Relaxed structures from a DFT study of interstitial N at the perfect basal screw dislocation in GaN (P63mc)

They can include metastable forms and reference structures, such as a clean host or a free molecule. Learned potentials proposed many of the starting structures, and made any amorphous part.

The defect in the dipole's cell (Ga288N289, charge +3), relaxed in r2SCAN:
577
Lattice="16.6421 -15.5336 1.5917 16.5744 15.5336 -1.592 0 0 12.7345" pbc="T T T"
N 23.27 7.462 -0.694
Ga 10.371 8.059 -0.634
N 21.439 4.879 -0.452
N 12.211 7.444 -0.473
Ga 21.431 8.108 -0.531
N 21.435 10.053 -0.491
Ga 12.223 10.638 -0.462
Ga 12.222 5.488 -0.429
Ga 17.74 5.507 -0.361
N 17.744 7.454 -0.419
Ga 15.904 8.083 -0.4
N 15.905 10.035 -0.376
Ga 17.745 10.678 -0.381
N 15.909 4.86 -0.338
N 17.735 12.628 -0.284
N 12.207 2.264 -0.213
N 17.731 2.27 -0.216
Ga 15.89 2.912 -0.196
Ga 15.906 13.259 -0.233
Ga 17.744 0.325 0.004
Ga 31.675 0.326 -0.004
N 15.929 -0.322 0.076
Ga 26.301 0.376 0.074
Ga 12.24 0.318 0.15
N 3.862 2.276 0.229
Ga 15.92 -2.272 0.253
Ga 21.465 -2.275 0.306
Ga 29.775 2.928 0.3
N 12.243 -2.914 0.367
N 10.432 -0.318 0.362
N 23.305 -2.872 0.515
Ga 10.411 -2.261 0.522
N 26.041 2.247 0.49
Ga 23.294 -4.856 0.59
Ga 7.607 2.902 0.558
N 7.608 4.857 0.605
N 10.4 -5.485 0.657
Ga 26.055 5.521 0.675
N 27.019 -5.512 0.942
Ga 6.699 -4.832 0.94
Ga 24.221 2.947 0.946
N 24.222 4.869 0.942
N 9.426 7.446 0.946
Ga 24.201 8.106 0.88
N 6.688 -2.883 0.971
Ga 9.44 5.481 0.958
Ga 27.053 -2.317 1.121
Ga 20.495 5.53 1.136
N 20.504 7.468 1.072
Ga 13.143 8.068 1.128
N 13.142 10.025 1.138
Ga 20.505 10.686 1.12
Ga 4.854 -2.265 1.194
N 9.393 2.253 1.228
N 13.15 4.858 1.186
N 18.669 4.87 1.235
Ga 14.985 5.495 1.243
N 14.981 7.448 1.191
Ga 18.662 8.099 1.168
N 18.665 10.045 1.201
Ga 14.985 10.664 1.217
N 28.865 -2.941 1.276
Ga 6.644 0.355 1.334
N 20.479 2.276 1.268
N 14.966 12.62 1.339
Ga 18.66 13.266 1.317
N 4.838 -0.316 1.423
N 14.974 2.268 1.412
Ga 13.136 2.908 1.37
Ga 18.634 2.926 1.352
N 27.169 -0.39 1.549
Ga 20.471 0.342 1.519
N 18.687 -0.327 1.612
N 32.544 -0.326 1.584
Ga 1.162 0.327 1.55
Ga 28.951 0.323 1.613
N 24.395 -0.325 1.734
Ga 14.996 0.319 1.654
N 15.02 -13.262 1.798
Ga 18.683 -12.614 1.791
Ga 18.682 -2.281 1.83
N 13.177 -0.322 1.756
N 18.689 -10.663 1.933
N 15.003 -2.912 1.863
N 20.535 -2.903 1.906
Ga 13.165 -2.27 1.93
Ga 9.446 0.322 1.947
N 28.826 2.261 1.882
Ga 4.794 2.924 1.857
N 13.174 -10.67 2.045
Ga 15.017 -10.026 1.961
Ga 20.527 -10.028 2.001
N 15 -8.082 2.001
Ga 18.683 -7.446 1.997
N 18.689 -5.492 1.962
Ga 15 -4.86 1.974
Ga 20.522 -4.867 2.011
N 6.592 2.251 2.031
N 20.525 -8.075 2.073
Ga 13.163 -7.442 2.08
N 13.164 -5.498 2.072
Ga 24.249 -2.283 2.124
Ga 27.012 2.923 2.084
N 24.228 -5.502 2.215
N 9.46 -2.897 2.159
N 26.982 4.845 2.235
Ga 6.657 5.48 2.187
N 9.464 -8.078 2.256
Ga 24.225 -7.474 2.271
Ga 9.469 -4.843 2.261
N 7.632 -5.482 2.509
Ga 26.065 -4.924 2.509
N 23.271 7.448 2.488
N 26.041 -2.956 2.625
Ga 7.64 -2.246 2.552
N 23.199 2.325 2.59
N 10.387 4.856 2.589
Ga 23.27 5.506 2.55
Ga 10.368 8.059 2.554
N 21.424 4.895 2.727
N 12.209 7.448 2.712
Ga 21.432 8.101 2.654
N 21.436 10.047 2.692
Ga 12.224 10.626 2.727
N 3.919 -2.898 2.786
N 7.691 -0.304 2.769
Ga 23.054 0.46 2.761
Ga 10.377 2.906 2.817
Ga 21.359 2.976 2.827
N 15.91 4.861 2.846
Ga 12.222 5.49 2.756
Ga 17.741 5.509 2.825
N 17.742 7.456 2.765
Ga 15.902 8.085 2.785
N 15.899 10.039 2.808
Ga 17.741 10.678 2.803
Ga 29.785 -2.288 2.904
Ga 25.954 0.32 2.854
N 17.725 12.629 2.899
N 12.207 2.264 2.972
N 17.735 2.269 2.969
Ga 15.892 2.911 2.989
Ga 15.894 13.259 2.951
N 2.077 -0.319 3.113
Ga 3.903 0.34 3.066
N 21.431 -0.333 3.184
N 29.755 -0.34 3.224
Ga 17.748 0.323 3.192
Ga 31.615 0.319 3.192
N 15.931 -0.322 3.258
Ga 12.241 0.318 3.334
N 17.758 -13.261 3.367
Ga 15.934 -12.619 3.405
N 17.763 -2.911 3.433
Ga 15.92 -2.273 3.435
N 3.859 2.276 3.413
N 15.927 -10.673 3.543
Ga 17.767 -10.03 3.53
Ga 17.757 -4.864 3.543
Ga 21.441 -2.296 3.5
N 10.433 -0.319 3.546
Ga 29.742 2.91 3.485
N 21.456 -10.657 3.596
N 17.76 -8.081 3.585
Ga 15.92 -7.447 3.59
N 15.924 -5.498 3.569
N 21.454 -5.5 3.628
N 12.242 -2.918 3.551
N 25.989 2.173 3.622
Ga 12.251 -10.029 3.658
N 12.231 -8.089 3.681
Ga 21.449 -7.463 3.677
Ga 12.238 -4.861 3.669
N 23.293 -2.899 3.72
Ga 10.412 -2.261 3.706
Ga 7.608 2.902 3.742
Ga 10.395 -7.44 3.835
N 10.399 -5.495 3.841
Ga 23.283 -4.902 3.775
N 7.609 4.857 3.79
N 23.294 -8.089 3.85
Ga 26.039 5.489 3.86
N 27.011 -5.5 4.133
Ga 6.699 -4.835 4.123
Ga 24.191 2.883 4.143
N 24.204 4.824 4.128
Ga 9.441 5.482 4.144
N 9.428 7.448 4.134
Ga 24.201 8.101 4.06
N 6.688 -2.885 4.154
Ga 26.994 -2.5 4.25
Ga 20.496 5.524 4.332
N 20.504 7.463 4.26
Ga 13.14 8.071 4.316
N 13.135 10.032 4.327
Ga 20.505 10.685 4.302
Ga 4.855 -2.266 4.377
N 9.393 2.252 4.412
N 13.15 4.858 4.369
N 18.669 4.867 4.419
Ga 14.985 5.496 4.428
N 14.979 7.449 4.374
Ga 18.662 8.097 4.352
N 18.665 10.044 4.382
Ga 14.98 10.666 4.405
N 28.834 -2.922 4.461
Ga 6.645 0.354 4.517
N 20.485 2.271 4.453
Ga 18.64 2.922 4.542
N 14.952 12.623 4.521
Ga 18.66 13.266 4.496
N 26.785 -0.392 4.574
N 4.839 -0.317 4.605
N 14.976 2.267 4.596
Ga 13.137 2.908 4.554
Ga 1.146 0.325 4.729
Ga 20.481 0.339 4.742
N 18.682 -0.326 4.799
N 32.52 -0.327 4.758
Ga 14.998 0.318 4.838
Ga 28.84 0.323 4.821
N 13.179 -0.323 4.939
N 14.99 -13.271 4.985
Ga 18.679 -12.617 4.977
N 15.003 -2.914 5.046
Ga 18.671 -2.279 5.014
N 24.556 -0.424 4.95
Ga 4.794 2.923 5.041
N 18.686 -10.667 5.117
Ga 15.005 -10.035 5.146
N 18.682 -5.5 5.146
N 20.515 -2.923 5.086
Ga 13.165 -2.271 5.113
Ga 9.446 0.321 5.13
N 28.76 2.237 5.07
N 13.161 -10.688 5.234
Ga 20.525 -10.033 5.186
N 14.995 -8.089 5.184
Ga 18.678 -7.452 5.181
Ga 14.997 -4.863 5.157
Ga 20.514 -4.882 5.2
N 6.592 2.249 5.214
N 20.52 -8.081 5.257
Ga 13.157 -7.45 5.265
N 13.162 -5.505 5.255
N 9.46 -2.899 5.341
Ga 26.929 2.845 5.271
N 9.458 -8.102 5.439
N 24.234 -5.492 5.413
Ga 9.469 -4.845 5.443
Ga 24.24 -2.544 5.358
N 25.763 -0.213 5.387
N 26.958 4.797 5.417
Ga 6.656 5.479 5.371
Ga 24.227 -7.474 5.462
N 7.632 -5.486 5.69
Ga 26.088 -4.936 5.741
Ga 7.64 -2.247 5.734
Ga 23.265 5.512 5.725
N 23.269 7.451 5.667
N 23.249 2.195 5.81
N 10.388 4.853 5.773
Ga 10.37 8.056 5.751
Ga 21.431 8.104 5.837
N 26.071 -2.946 5.86
N 21.437 4.857 5.909
Ga 12.223 5.488 5.941
N 12.21 7.444 5.898
N 17.743 7.453 5.948
N 21.436 10.049 5.875
Ga 12.215 10.644 5.923
N 3.918 -2.9 5.967
N 7.692 -0.306 5.952
Ga 10.378 2.904 6.001
Ga 21.408 2.917 6.01
N 15.911 4.859 6.029
Ga 17.742 5.505 6.01
Ga 15.904 8.084 5.968
N 15.903 10.036 5.987
Ga 17.744 10.677 5.985
Ga 29.767 -2.287 6.107
N 17.731 12.628 6.078
Ga 15.901 13.26 6.128
Ga 3.903 0.339 6.244
N 12.208 2.263 6.155
N 17.737 2.266 6.154
Ga 15.895 2.91 6.174
N 21.426 -0.358 6.338
N 2.076 -0.319 6.285
Ga 23.192 0.299 6.31
N 15.93 -0.323 6.444
N 29.709 -0.336 6.384
Ga 17.748 0.32 6.379
Ga 31.589 0.318 6.362
N 17.747 -13.264 6.548
Ga 12.242 0.317 6.518
Ga 15.921 -12.623 6.585
N 17.76 -2.912 6.618
Ga 15.918 -2.273 6.619
N 3.857 2.275 6.594
N 15.922 -10.678 6.725
Ga 17.763 -10.033 6.713
Ga 17.755 -4.865 6.728
N 12.242 -2.918 6.734
Ga 21.418 -2.308 6.678
N 10.434 -0.319 6.729
Ga 29.725 2.914 6.672
N 21.455 -10.658 6.78
Ga 12.224 -10.047 6.84
N 17.757 -8.084 6.77
Ga 15.918 -7.448 6.772
N 15.921 -5.5 6.752
N 21.441 -5.513 6.815
Ga 12.236 -4.862 6.85
N 12.222 -8.101 6.863
Ga 21.444 -7.471 6.864
N 23.252 -2.952 6.922
Ga 10.412 -2.262 6.889
Ga 7.608 2.901 6.925
N 23.292 -8.092 7.035
Ga 10.39 -7.443 7.014
N 10.397 -5.498 7.022
Ga 23.271 -4.926 6.996
N 25.986 2.336 6.968
N 7.609 4.855 6.973
Ga 26.038 5.494 7.039
Ga 25.827 0.475 7.248
Ga 24.2 8.1 7.243
N 27.015 -5.513 7.341
Ga 6.7 -4.837 7.305
N 6.688 -2.886 7.336
N 24.189 4.874 7.313
Ga 9.441 5.477 7.329
N 9.427 7.436 7.321
Ga 24.149 2.957 7.356
N 20.508 7.456 7.439
Ga 20.504 5.513 7.507
Ga 13.144 8.07 7.499
Ga 18.666 8.093 7.534
N 13.146 10.026 7.507
Ga 20.506 10.686 7.485
Ga 4.855 -2.266 7.558
Ga 27.044 -2.282 7.597
N 9.393 2.251 7.595
N 20.498 2.26 7.64
N 13.151 4.857 7.553
N 18.674 4.862 7.602
Ga 14.987 5.494 7.611
N 14.982 7.446 7.558
N 18.667 10.041 7.564
Ga 14.988 10.663 7.587
N 28.848 -2.929 7.667
Ga 6.645 0.353 7.699
Ga 13.138 2.907 7.738
Ga 18.653 2.916 7.723
N 14.985 12.615 7.705
Ga 18.663 13.267 7.678
N 4.838 -0.317 7.784
N 14.977 2.266 7.78
N 24.188 -0.329 7.914
N 32.53 -0.324 7.914
Ga 1.152 0.327 7.899
Ga 20.496 0.323 7.927
N 18.687 -0.326 7.985
Ga 15 0.318 8.023
N 13.18 -0.323 8.123
Ga 28.874 0.339 8.059
N 14.973 -13.271 8.161
Ga 18.678 -12.616 8.155
N 15.004 -2.913 8.232
Ga 18.669 -2.278 8.2
Ga 4.793 2.923 8.223
N 18.685 -10.667 8.299
Ga 15 -10.033 8.324
N 18.679 -5.498 8.331
Ga 14.998 -4.862 8.341
N 20.51 -2.917 8.28
Ga 13.166 -2.271 8.297
N 27.099 -0.384 8.268
Ga 9.445 0.32 8.313
N 28.806 2.279 8.273
N 13.155 -10.681 8.409
Ga 20.524 -10.032 8.371
N 14.994 -8.087 8.367
N 20.519 -8.081 8.446
Ga 18.678 -7.45 8.365
Ga 13.156 -7.447 8.441
N 13.162 -5.502 8.436
Ga 20.511 -4.876 8.389
N 6.591 2.248 8.397
N 9.46 -2.899 8.524
Ga 24.227 -2.292 8.489
Ga 27.002 2.965 8.508
N 9.46 -8.095 8.621
N 24.235 -5.515 8.6
Ga 9.468 -4.845 8.625
N 26.979 4.884 8.619
Ga 6.656 5.479 8.555
Ga 24.23 -7.479 8.652
N 7.631 -5.486 8.873
Ga 26.063 -4.889 8.915
Ga 7.639 -2.248 8.917
Ga 23.263 5.526 8.923
N 23.269 7.463 8.857
Ga 10.369 8.067 8.926
N 23.232 2.278 9.017
N 10.388 4.85 8.957
Ga 21.429 8.105 9.02
N 3.921 -2.899 9.149
N 26.021 -2.923 9.067
N 7.69 -0.306 9.135
N 21.432 4.875 9.098
Ga 12.221 5.489 9.123
N 12.209 7.445 9.08
N 17.747 7.451 9.131
N 21.434 10.05 9.058
Ga 12.224 10.642 9.096
Ga 10.378 2.903 9.185
Ga 21.4 2.937 9.204
N 15.913 4.859 9.213
Ga 17.746 5.503 9.191
Ga 15.907 8.081 9.151
N 15.908 10.032 9.172
Ga 17.748 10.676 9.169
Ga 29.81 -2.278 9.289
N 12.208 2.262 9.338
N 17.742 2.268 9.337
N 17.743 12.625 9.263
Ga 15.916 13.26 9.315
Ga 3.905 0.34 9.425
Ga 23.224 0.365 9.433
Ga 15.898 2.909 9.356
N 2.079 -0.317 9.462
N 21.446 -0.328 9.544
Ga 31.659 0.326 9.546
N 15.936 -0.321 9.629
N 29.843 -0.332 9.568
Ga 17.757 0.322 9.564
N 17.749 -13.262 9.726
Ga 12.241 0.317 9.701
Ga 15.924 -12.617 9.759
N 17.762 -2.908 9.808
Ga 15.92 -2.271 9.805
N 3.859 2.275 9.776
N 15.923 -10.672 9.901
Ga 17.764 -10.029 9.894
N 15.922 -5.496 9.935
Ga 17.756 -4.861 9.913
N 12.243 -2.917 9.918
Ga 21.436 -2.283 9.86
N 10.432 -0.32 9.912
Ga 29.77 2.931 9.854
N 21.455 -10.659 9.963
Ga 12.249 -10.016 10.026
N 12.232 -8.078 10.047
N 17.758 -8.08 9.954
Ga 21.451 -7.458 10.047
Ga 15.919 -7.445 9.954
N 21.452 -5.499 9.997
Ga 12.238 -4.86 10.033
Ga 26.087 0.33 9.984
N 23.269 -2.906 10.065
Ga 10.411 -2.262 10.072
N 26.028 2.265 10.09
Ga 7.608 2.9 10.109
N 23.291 -8.095 10.222
Ga 10.394 -7.436 10.195
N 10.398 -5.492 10.204
Ga 23.283 -4.875 10.152
N 7.609 4.853 10.156
Ga 26.046 5.534 10.232
Ga 24.199 8.114 10.431
N 27.017 -5.502 10.507
Ga 6.698 -4.835 10.488
N 6.688 -2.885 10.52
Ga 24.21 2.947 10.522
N 24.216 4.876 10.497
Ga 9.44 5.48 10.508
N 9.425 7.441 10.498
N 20.507 7.462 10.625
Ga 4.854 -2.265 10.743
Ga 27.066 -2.308 10.729
N 13.151 4.857 10.735
Ga 20.5 5.521 10.693
N 14.983 7.446 10.741
Ga 13.145 8.069 10.679
Ga 18.665 8.095 10.718
N 13.149 10.023 10.688
Ga 20.506 10.687 10.669
N 28.874 -2.935 10.836
N 9.393 2.25 10.779
N 20.492 2.273 10.831
N 18.672 4.867 10.788
Ga 14.986 5.494 10.793
N 18.667 10.043 10.751
Ga 14.99 10.661 10.768
Ga 6.643 0.354 10.883
Ga 13.137 2.907 10.919
Ga 18.649 2.921 10.909
N 14.99 12.613 10.887
Ga 18.664 13.267 10.866
N 4.836 -0.316 10.969
N 24.357 -0.316 11.026
N 14.975 2.267 10.962
N 32.568 -0.325 11.111
Ga 1.176 0.329 11.09
Ga 20.511 0.338 11.105
N 18.702 -0.32 11.178
Ga 14.997 0.319 11.204
Ga 28.98 0.33 11.191
N 15.013 -13.261 11.35
Ga 18.68 -12.613 11.336
N 27.2 -0.388 11.289
N 13.178 -0.322 11.306
N 15.004 -2.911 11.415
Ga 18.68 -2.274 11.386
N 28.836 2.273 11.446
Ga 4.793 2.924 11.406
N 18.687 -10.663 11.48
Ga 15.015 -10.024 11.509
Ga 18.683 -7.445 11.547
N 18.688 -5.492 11.514
Ga 14.999 -4.859 11.525
N 20.525 -2.9 11.467
Ga 13.165 -2.27 11.481
Ga 9.445 0.321 11.497
N 13.172 -10.666 11.595
Ga 20.526 -10.027 11.552
N 15 -8.08 11.551
N 20.523 -8.075 11.628
Ga 13.163 -7.438 11.628
N 13.164 -5.495 11.622
Ga 20.521 -4.863 11.568
Ga 24.26 -2.283 11.629
N 6.591 2.249 11.581
Ga 27.023 2.953 11.637
N 9.46 -2.897 11.708
Ga 6.656 5.48 11.735
N 9.461 -8.066 11.809
Ga 24.228 -7.464 11.828
N 24.236 -5.495 11.77
Ga 9.469 -4.842 11.809
N 26.989 4.871 11.788
N 7.631 -5.476 12.059
Ga 26.07 -4.884 12.08
Ga 7.639 -2.247 12.101
N 10.387 4.853 12.14
Ga 23.271 5.524 12.1
N 26.045 -2.916 12.221
N 23.248 2.287 12.174
N 3.922 -2.898 12.336
N 7.689 -0.305 12.319
Ga 10.377 2.905 12.367
Ga 21.404 2.944 12.382
Ga 29.814 -2.284 12.465
Ga 23.304 0.389 12.484
Ga 3.907 0.34 12.615
N 2.081 -0.318 12.661
N 21.524 -0.307 12.734
N 29.864 -0.338 12.752
N 17.765 -13.259 12.914
Ga 15.943 -12.612 12.949
N 17.764 -2.909 12.988
N 15.931 -10.667 13.089
N 21.455 -10.658 13.146
Ga 17.771 -10.026 13.079
N 17.763 -8.077 13.136
Ga 15.923 -7.443 13.14
N 15.925 -5.495 13.119
Ga 17.758 -4.862 13.094
Ga 12.258 -10.014 13.208
N 12.234 -8.076 13.231
Ga 21.455 -7.452 13.227
N 21.463 -5.489 13.178
Ga 12.239 -4.857 13.219
N 23.293 -8.093 13.399
Ga 10.398 -7.427 13.384
